Ni$_{3}$Si$_{2}$Ge$_{2}$ [Cm, no. 8] by PBEsol → near-Fermi-level density of states (DOS, window half-width ≈ 0.4 eV) 0.340 states/eV per atom, alloy formation enthalpy from the R$\bar{3}$m parent compounds Ni$_{3}$Si$_{4}$ and Ni$_{3}$Ge$_{4}$ 21.59 meV/atom
titanium cobalt germanide TiCoGe [Pnma, no. 62] by PBEsol → cell volume per atom 13.4 Å³/atom